Ru in P6₃/mmc, (0001) cleavage with Pb replacing Ru atoms at the fracture plane, Γ_Pb = 3.95 nm⁻² (1 per 4 primitive 2D cells), cell charge q = 0, cut between atomic planes spaced by 2.13 Å, post-cleavage state with Pb on the geometry-optimized surface; r2SCAN meta-GGA (remark: r2SCAN probably overstates the clean faces' magnetism); Bader charge on Pb 0.28 e; closest Pb-Ru contact 2.877 Å; vertical position of Pb with respect to the outermost host atom (positive outward) 0.98 Å